Calculated properties

With r²SCAN molecular dynamics, we obtain for the recoil ejection of HfF5 from the surface of rearranged form of amorphous HfO2 with F, then modified (added HF: 1.7 per nm²) (outward-normal kick to the whole HfF5 group incl. shared ligands, 1 Hf-O and 4 F-Hf bonds to the surface, Hf 1.84 Å below the highest atom, 1.19 nm² cell, 0 K, one trajectory, 10.25 eV recoil, departing fragment = kicked atoms plus ligands that stayed on them, minus any that broke away) (remark: may be off, as the trajectory didn't conserve energy well; a learned potential made the glass) a restoring force on the departing fragment at 20.8 fs of 6.07 eV/Å, a restoring force on the departing fragment at 43.3 fs of 4.66 eV/Å, a restoring force on the departing fragment at 71.8 fs of 1.02 eV/Å, a restoring force on the departing fragment at 103.3 fs of 3.35 eV/Å, a restoring force on the departing fragment at 140.8 fs of -1.39 eV/Å and a restoring force on the departing fragment at 184.3 fs of 1.52 eV/Å.